Computed values

- orthorhombic HfO₂ (hafnium(IV) oxide) (space group #29), Sr_Hf-Sr_Hf complex, charge 0, spin 1, about C1 symmetry, nucleus: Sr with 8 O at 2.31 to 3.09 Å, part of the defect, 3.35 Å from the atom with the most spin: HSE06 (remark: the electron may be partly the host's own; the isotropic part lacks core polarization) a_iso(⁸⁷Sr) 0.04 MHz, axial part (A∥ − A_iso)/2 of the ⁸⁷Sr hyperfine interaction -0.03 MHz
- bare rutile GeO2(110), etch step NF3(g) → F (on 1 Ge) + NF2 (on 1 O) (NF3 breaking its N-F bond), 1.07 nm² cell: r2SCAN+rVV10 (remark: sensitive to the slab's thickness) slab valence band maximum (VBM) including surface states, relative to vacuum, before reaction -8.28 eV, lowest unoccupied orbital energy of the initial slab on the absolute vacuum scale -6.02 eV, change in outward dipole moment per cell from the initial surface to the transition state 0.51 e Å
- β-Si₃N₄(0001) covered with NH₂ (6.0 nm⁻²) and NH (6.0 nm⁻²), band of the rock of NH2 bonded to Si (the lower in wavenumber of 2 such; one mode per cell) at the reacting site after the step N-MoF5* + NH3 → N-MoF4(NH2)* + HF (earlier: MoF6 binds at N-H and loses F as HF; one surface proton had also moved), 1.5 nm² cell: PBEsol (remark: not checked against measurements; the product may have lower forms; rough, from few k-points) absolute IR intensity A per cell (E ∥ surface, both directions summed) 400 km/mol
- amorphous In-Ga oxide (In:Ga = 3:1), O atom (bonded to 1 In and 2 Ga at 1.82 to 2.14 Å), defect-free, quenched sample 8: r2SCAN with semicore states (remark: such values missed their lab check; a learned potential made the glass) ¹⁷O QCC (C_Q) 5.85 MHz
- Hf₀.₂₅Zr₀.₇₅O₂ in the tetragonal P42/nmc phase with 6.25% titanium substitution on the cation sublattice, stress-free, one quasi-random Zr23Hf7Ti2O64 cell: PBEsol (remark: not checked against measurements) theoretical energy band gap (counting any defect levels) 3.42 eV
- aqueous-phase Si–N bond cleavage by H2O in the silicon nitride model cluster SiF₃-NHSiH₃, 6 further explicit waters, in pure water, associative path: r2SCAN-D4/SMD//B3LYP-D4 (remark: this method missed its lab check; in ωB97M-V/SMD it lies below a neighboring minimum, so is no barrier from that side; the vibrations don't confirm a saddle) G_rel of the Si–O bond-forming, H-transfer transition state TS1 (25 °C, zero at separated reactants) 24.2 kJ mol⁻¹
- (111)-oriented CoSi₂ with a bare surface ending in the atomic planes Si, Co, Si, I atom (in I3Ti; bonded to Ti, and to Co and Si of the surface) of reacted TiI4 (split into I3Ti (on Co and Si) and I (on Co and Si)), coverage 0.91 per nm²: RPBE ΔSCF on r2SCAN+rVV10 geometries (remark: not checked against measurements; other products may be lower) core-level I 3d5/2 binding-energy shift (relative to I bonded to Ti in gaseous titanium tetraiodide, after adding the adsorbate-free surface's work function) -1.38 eV
- reaction Mo((CH3)3CN)2(N(CH3)2)2* + O* → Mo(CH3C(CH2)(CH3)N)((CH3)3CN)(N(CH3)2)2* + OH* on Mo(321) precovered with 7.8 O per nm², 1.67 nm² cell: rev-vdW-DF2 (remark: this method missed its lab check on clean surfaces' barriers; the layer rearranges into a higher form than its reference, and a lower one may exist; the clean surface's cell may differ in width) difference in gas-referenced transition-state energy between the covered and clean surfaces (covered − clean) 1.98 eV
- OH-terminated amorphous SiO₂ (4.1 OH nm⁻²), band of the bend of OH bonded to Si (mixed with the antisymmetric Si-O stretch of O bonded to two Si; the lower in wavenumber of 2 such; one mode per cell) at the reacting site before the step O-H* + O-SiMe2(NMe2)* → (O)2SiMe2* + HNMe2 (earlier: SiMe2(NMe2)2 binds at O-H and loses NMe2 as HNMe2), 1.5 nm² cell: rev-vdW-DF2 (remark: not checked against measurements; one small patch, and a learned potential made the glass) out-of-plane IR intensity per cell 52 km/mol
- sapphire (aluminum(III) oxide), La_Al-V_O complex, in its lowest form at each charge: HSE06 (remark: not checked against measurements) lowest principal elastic dipole moment at charge 0 (positive sign: defect expands the lattice) 14.1 eV, intermediate eigenvalue of the elastic dipole tensor in charge state 0 (positive for lattice expansion) 27.5 eV, largest principal value of the elastic dipole tensor in charge state 0 (positive for lattice expansion) 28.1 eV
- vapor-phase ligand metathesis of TiH₃Br with SiH₄ giving TiH₄ and SiH₃Br: PW6B95-D3(BJ)//ωB97X-D3(BJ) (remark: not checked against measurements) ΔH_r(T = 298 K) 130.6 kJ mol⁻¹
- [Cd(CH₂N₅)(H₂O)₅]⁺(aq) = [Cd(CH₂N₅)(OH)(H₂O)₄](aq) + H⁺(aq), ligand, in any protonation state: 5-aminotetrazolate: LC-ωPBE-D3(BJ)/SMD//B3LYP-D4 with no outer waters and a literature proton hydration energy (remark: the same calculation in ωB97M-V/SMD missed its lab check; the method's mean absolute error on like measurements is 4.1 log units) negative base-10 logarithm of the acid dissociation constant at 25 °C 11.6
- wurtzite aluminium nitride, Ge_Al-Ge_Al complex, charge 0, atom: Ge with 4 N at 1.81 to 1.89 Å, part of the defect: r2SCAN ΔSCF (remark: such values missed their lab check) Ge 2p binding energy minus that of germanium substituting for aluminum in charge state +1 -0.79 eV, initial-state term of ΔE_B(Ge 2p) (reference: Ge on the Al site, defect charge +1) -0.72 eV, final-state contribution to the Ge 2p core-level shift relative to Ge on the Al site in charge state +1 -0.07 eV
- gaseous Si(nPr)(OMe)2, name: dimethoxo(propyl)silicon: binary-encounter-Bethe (BEB) theory on Hartree-Fock orbitals with an ωB97M-V threshold (remark: this method missed its lab check) maximum total electron-impact ionization cross section 19.3 Å²
- a-In–Ga–Zn–O with cation ratio In:Ga:Zn = 1:2:1, O atom (bonded to 1 In and 2 Ga at 1.84 to 2.26 Å), defect-free, quenched sample 5: r2SCAN with semicore states (remark: such values missed their lab check; a learned potential made the glass) ¹⁷O QCC (C_Q) 6.05 MHz
- one Br atom on free-standing graphene with a single C vacancy whose 3 rim atoms are replaced by N: RPBE-D3(0) on r2SCAN+rVV10 geometries (remark: barely checked against measurements) adsorption energy at the most favorable site (isolated-atom reference, positive if exothermic) 0.97 eV, adsorption energy vs ½ Br₂ at the lowest-energy site 0.15 eV, energy of the deepest site relative to adsorption on the pristine sheet -0.17 eV
- orthorhombic ZrSi₂ (zirconium disilicide) (space group #63), unsupported 0.99-nm-thick nanosheet with (010) faces, made, 6 atomic layers, both faces Si-terminated and cut 2.14 Å above the next Zr layer: RPBE on rescaled r2SCAN geometries electronic density of states at the Fermi energy, N(E_F) 0.979 states/(eV atom)
- (111) crystal plane of beta-phase PbF₂, as a surface, ligand transfer F* + Si(CH3)4 → CH3* + SiF(CH3)3, which hands CH3 to a top Pb atom (originally bonded to 7 F), 1.35 nm² cell: r2SCAN+rVV10 (remark: this method missed its lab check on barriers; a lower path may exist; a surface atom is also pulled from its site; may include a rearrangement of the surface) backward barrier from the adsorbed product state 1.14 eV
- tetragonal strontium titanium trioxide, Al_Ti-V_O complex, charge +2, spin 1/2, on the O site with 4 Sr and 2 Ti at a mean 2.49 Å, about C1 symmetry, nucleus: O with 1 Al at 1.85 Å, 1 Ti at 1.93 Å and 3 Sr at 2.74 to 2.85 Å, 2.64 Å from the atom with the most spin, mean of 2 alike: r2SCAN on HSE06 geometries (remark: some of the distortion may be the host's own) ¹⁷O NQCC -1.39 MHz, net spin within the atom's Voronoi cell 0.021 electrons
- monoclinic ZrO₂(1̄11) hydroxylated to 4.5 bridged OH groups/nm², surface Zr atom (bonded to 6 O, and to Se of the adsorbate; 1.7 Å below the adsorbate-free surface's top heavy atom) beside reacted H2Se (split into HSe (on Zr) and H (on O)), coverage 0.75 per nm²: PBEsol ΔSCF on r2SCAN+rVV10 geometries (remark: its lab check passed, but had no case like this; its calibration, in a metal, may not carry over; other products may be lower; less sure for a transition metal in a compound) E_B(Zr 3d5/2) (adsorbate-free surface E_vac = 0, calibrated to one experimental line) 185.67 eV
- elementary step CH₂OH* → CH₂* + OH* over Mo/Si-terminated MoSi₂(110) (tetragonal phase): rev-vdW-DF2 (remark: not checked against measurements) ΔE_r (each adsorbed species calculated separately) -1.29 eV
- structurally distorted (100)-oriented cubic TaN with a bare surface, C atom (bonded to H and 2 C, and to Ta of the surface; C-C 1.49 Å, C-surface Ta 2.29 Å; one of 2 alike) of intact adsorbed benzene, coverage 0.65 per nm²: RPBE ΔSCF on r2SCAN+rVV10 geometries (remark: not checked against measurements; the thin slab distorts; the surface is metastable, as it has a lower form; the slab is probably too thin, so it may be 0.4 eV off) core-level C 1s binding-energy shift (relative to C bonded to H and 2 C in gaseous C6H6, after adding the adsorbate-free surface's work function) -2.87 eV
- amorphous Ga-Zn-O with Ga:Zn = 1:5, O atom (bonded to 4 Zn; 3.96 Å from the defect) at an O vacancy (charge 0; the missing O was bonded to 5 Zn; nearest metals Zn at 1.9 Å, Zn at 2.0 Å, Zn at 2.1 Å, Zn at 2.4 Å and Zn at 2.6 Å): HSE06 on r2SCAN geometries (remark: such values missed their lab check; a learned potential made the glass) ¹⁷O QCC (C_Q) -2.22 MHz
- CH₃O adsorbed on the Rh(211) surface precovered with 9.4 × 10^14 CO/cm², 1.07 nm² cell: optB88-vdW//rev-vdW-DF2 (remark: the same calculation in rev-vdW-DF2 missed its lab check on clean surfaces) E_form (ref. CH₄(g), H₂O(g), H₂(g)) 0.95 eV, shift in adsorption energy vs. the clean surface (positive if weaker) 0.64 eV
- hexagonal lanthanum sesquioxide (space group #164), F_O-Y_La complex, charge +1, on the O site with 6 La at 2.73 Å: r2SCAN O Bader charge (mean of 2 atoms, 2.2 Å from defect centre) -1.39 e, O Bader charge (mean of 2 atoms, 2.9 Å from defect centre) -1.45 e, La Bader charge (mean of 2 atoms, 3.1 Å from defect centre) 2.10 e, Bader effective charge of an individual O atom at a distance of 3.2 Å from the defect center -1.36 e, La Bader charge (mean of 2 atoms, 3.2 Å from defect centre) 2.09 e, Bader effective charge of an individual O atom at a distance of 3.3 Å from the defect center -1.38 e
- zinc blende BeO with Zn on 41.7% of the cation sites, stress-free, one quasi-random Be28Zn20O48 cell: PBEsol (remark: not checked against measurements) total energy difference with respect to the wurtzite phase -15.4 meV per formula unit
- O vacancy with 2 N in place of 2 O beside it near the interface of amorphous SiO2 on β-Ga2O3(-201), 1.0 Å into the β-Ga2O3 from interface 1: TASK (remark: one site in one model; shallow levels aren't counted; probably a metastable form; a more oxidized form may be more stable) stable charge with the Fermi level at the VBM of β-Ga₂O₃ 4 e
- HfZrO₄ (hafnium zirconate) (space group #7), C_O-Ti_Hf complex, polar orthorhombic phase, Hf and Zr in alternate (001) planes, charge -1, spin 1/2, on the O site with 2 Hf and 1 Zr at a mean 2.11 Å, about C1 symmetry, nucleus: O with 2 Zr at 2.03 to 2.15 Å and 1 Hf at 2.11 Å, 2.93 Å from the atom with the most spin: r2SCAN on HSE06 geometries (remark: this charge is never the stable one; in a test radical the isotropic part was over 25% off the all-electron value) ¹⁷O Fermi contact term -9.35 MHz, anisotropic part b of the ¹⁷O hyperfine interaction (A∥ = a_iso + 2b) -2.86 MHz
- hydroxylated anatase TiO2(001), with 4.7 terminal OH per nm², reaction O-Ti(OiPr)3* → O-Ti(OH)(OiPr)2* + MeCH=CH2 (alkene elimination; following O-H* + Ti(OiPr)4 → O-Ti(OiPr)3* + iPrOH; the grafted Ti is bonded to one O and one OH of the surface), 1.28 nm² cell: transition-state theory on r2SCAN+rVV10 (remark: not checked against measurements; the forward barrier counts from a state in which a bond has already changed) log10[k(100 °C)/s⁻¹], starting from an intermediate -9.6, log10[k(200 °C)/s⁻¹], starting from an intermediate -4.8, log10[k(300 °C)/s⁻¹], starting from an intermediate -1.6, log10[k(400 °C)/s⁻¹], starting from an intermediate 0.7
- 4H-carborundum (space group #186), defect pair of a vanadium atom occupying a Si lattice site and a H interstitial, 4H polytype, charge -1, nearly C3v symmetry, local vibrational mode: the 2nd highest of 3: r2SCAN mode kinetic energy fraction on the defect H 0.92, tilt of the defect H atom's oscillation direction away from the c-axis 88 deg
- SiCl₂N(CH₃)₂* dissociation into N(CH₃)₂* + SiCl₂* on the silicon-terminated (210) surface of HfSi (b < c < a setting): rev-vdW-DF2 length of the breaking N-Si bond in the transition state 3.24 Å, TS imaginary mode frequency with a frozen slab (absolute value) 23 cm-1, q_ads(TS), net Bader charge -0.94 e, zero-point energy contribution to the forward activation barrier -0.06 eV
- BP:Be (F-43m, [Be] = 1.3×10²¹ cm⁻³, 3.12% of the B sublattice), periodic array of neutral dopants, at the undoped r2SCAN lattice, no spin-orbit coupling: HSE06 on r2SCAN geometries (remark: not checked against measurements) ratio of free-hole concentration to dopant concentration 1, theoretical band gap of the pristine host 1.961 eV